Simulation summary

Within rev-vdW-DF2, the reaction Ru(Me-amd)2(CO)2* → Ru(Me-amd)2(CO)* + CO* on Ru(0001) precovered with 13.2 Al per nm² (1.59 nm² cell, Me-amd: N,N'-dimethylacetamidinate) (remark: this method missed its lab check on clean surfaces' barriers; the surface itself rearranges; the search may have missed a lower arrangement of the layer; the clean surface was searched harder than the layer; it binds differently on the clean surface) is found to have an energy of the transition state less that on the clean surface, both relative to the gas of 4.11 eV.
Within RPBE//rev-vdW-DF2, N2O* dissociation to NO* + N* on CH2CHCHCH2/Mo(110) with 1.8 CH2CHCHCH2 species/nm² (supercell area of 1.12 nm²) (remark: the layer has a lower arrangement that the search missed; the layer rearranges into a higher form than its reference, and a lower one may exist; the clean surface's value is doubtful) is found to have an energy of the transition state less that on the clean surface, both relative to the gas of 0.04 eV.
Within rev-vdW-DF2, the reaction Rh(MeCp)(chd)* → Rh(cyclo[CH2CHCHCHCHCH])(MeCp)* + H* on Rh(211) precovered with 1.7 (MeCp) per nm² (1.78 nm² cell, chd: 1,3-cyclohexadiene) (remark: this method missed its lab check on clean surfaces' barriers; the layer has a lower arrangement that the search missed; the barrier may be too high, as the path starts above the reactants' lowest state; the saddle has no imaginary mode on a rigid slab; DFT didn't follow the whole path; the clean surface's value is doubtful) is found to have an energy of the transition state less that on the clean surface, both relative to the gas of 1.50 eV.